r²SCAN+rVV10 run on Cd2ZnSe3 in Imm2 finished: hull distance = 8 meV atom⁻¹, crystal binding energy relative to isolated atoms = 2.83 eV per atom, density ρ = 5.56 g cm⁻³